DFT results

Calculations on Na3NiO3 (space group P-3m1) with DFT (r2SCAN) yield a largest local moment of 1.66 μ_B, a magnetisation μ$_{0M}$ of 0.00 T and an energy of the lowest non-ferromagnetic order relative to the ferromagnetic state of -308 meV per magnetic atom.
Calculations on tetragonal Ti$_{2}$MgO$_{4}$ (space group I4$_{1}$/a, tetragonal) with r2SCAN+U yield a largest local moment of 0.66 μ_B, a magnetisation μ$_{0M}$ of 0.00 T and an energy of the lowest non-ferromagnetic order relative to the ferromagnetic state of -10 meV per magnetic atom.
Calculations on triclinic CoCuNa$_{2}$F$_{6}$ (space group P1, triclinic) with DFT (r2SCAN) yield a largest local moment of 2.51 μ_B, a magnetisation μ$_{0M}$ of 0.19 T and an energy of the lowest non-ferromagnetic order relative to the ferromagnetic state of -34 meV per magnetic atom.
Calculations on PdCl3 (space group R-3c) with r2SCAN+rVV10 yield a largest local moment of 0.75 μ_B, a magnetisation μ$_{0M}$ of 0.00 T and an energy of the lowest non-ferromagnetic order relative to the ferromagnetic state of -26 meV per magnetic atom.